Calculated properties

Task: estimate the DFT-r2SCAN result for RbYHgTe3 [Cmcm].
Answer: density 5.79 g/cm³, energy above competing phases 1 meV/atom and cohesive energy 3.20 eV/atom

Task: estimate the r²SCAN+rVV10 result for Tl2BeSe4 [I-42m].
Answer: density 6.63 g/cm³, energy above competing phases 175 meV/atom and cohesive energy 3.08 eV/atom

Task: estimate the DFT-HSE06 result for sodium barium antimonide (NaBaSb) [P63/mmc, hexagonal].
Answer: calculated band gap 0.77 eV

Task: estimate the DFT-PBE result for silver mercury fluoride (AgHgF8) [P-1, triclinic].
Answer: volume 17.9 Å³/atom

Task: estimate the DFT-r2SCAN result for RbTlTe2 [I4/mcm].
Answer: magnetic moment 0.00 μB/atom

Q: What does r²SCAN+rVV10 give for radium copper oxide (Ra4CuO5) [Cmcm, orthorhombic]?
A: The volume is 20.8 Å³/atom.

Experimentally, PdPS (Pbcn) has a band gap of 1.4 eV (single crystal, 300 to 450 K, thermal gap, twice the activation energy, resistivity vs temperature).
Q: What does HSEsol give for palladium phosphide sulfide [P21/c, monoclinic]?
A: The calculated band gap is 1.07 eV.

Task: estimate the DFT-r2SCAN result for potassium metagallate [I-42d, tetragonal].
Answer: magnetic moment 0.00 μB/atom

Q: What does r²SCAN+rVV10 give for nickel tantalum selenide (NiTa2Se4) [P-3m1, trigonal]?
A: The formation energy is -0.73 eV/atom.

Q: What does DFT-HSE06 give for palladium trichloride [Immm, orthorhombic]?
A: The calculated least direct gap is 0.31 eV.

Q: What does r²SCAN+rVV10 give for FeSeBr [Pmn21, orthorhombic]?
A: The magnetic moment is 0.00 μB/atom.

Q: What does DFT-PBE give for cesium actinium chloride (Cs3AcCl6) [R-3c, rhombohedral]?
A: The formation energy is -2.24 eV/atom.

Q: What does DFT-PBE give for AgAuF8 [P-1]?
A: The volume is 16.1 Å³/atom.

Task: estimate the DFT-r2SCAN result for barium indium germanide (BaIn2Ge6) [P2/m, monoclinic].
Answer: magnetic moment 0.00 μB/atom

Task: estimate the r²SCAN+rVV10 result for CuTa2S4 [P3m1].
Answer: magnetic moment 0.00 μB/atom

Q: What does DFT-r2SCAN give for Mn2Fe [P-3m1]?
A: The volume is 13.2 Å³/atom.